ZnO, Al–Ag complex (AlZn–AgZn), charge +1, spin 1/2, about C1 symmetry, nucleus: Ag with 4 O at 2.10 to 2.40 Å, part of the defect and with the most spin by PBEsol on HSE06 geometries (remark: transition-metal guests' couplings missed their lab check; the orbital term is left out, and may be large) → a$_{iso}$(¹⁰⁷Ag) 37.2 MHz, ¹⁰⁷Ag dipolar hyperfine coupling T (A$_∥$ = a$_{iso}$ + 2T) 20.0 MHz